Computed values

At the r²SCAN level, nickel palladium silicide (NiPdSi2) [P21] (+4.5% biaxial strain in the (100) plane) (remark: doubtful) shows a shortest bond length from Pd to its first coordination sphere of 2.399 Å and a longest Pd bond length in the first coordination shell of 3.521 Å.
According to r²SCAN, titanium palladium silicide (Ti3PdSi4) [Pm] has a shortest bond length from Pd to its first coordination sphere of 2.472 Å and a longest Pd bond length in the first coordination shell of 2.893 Å.
According to rev-vdW-DF2, PtPdSe2S2 [P21] has a shortest bond length from Pd to its first coordination sphere of 2.348 Å and a longest Pd bond length in the first coordination shell of 2.470 Å.
According to PBEsol, PdNi3SiGe3 [Pm] has a shortest bond length from Pd to its first coordination sphere of 2.420 Å and a longest Pd bond length in the first coordination shell of 2.874 Å.
At the rev-vdW-DF2 level, PtPdSe3S [P21] shows a shortest bond length from Pd to its first coordination sphere of 2.440 Å and a longest Pd bond length in the first coordination shell of 2.461 Å.
According to PBE, the Mg-Pd-Zn compound Mg4PdZn [C2/m] has a shortest bond length from Pd to its first coordination sphere of 2.753 Å and a longest Pd bond length in the first coordination shell of 2.768 Å.